First-principles data

According to r2SCAN-L, Sc2HfTe4 in Cmmm has a ΔEf of -1.15 eV/atom.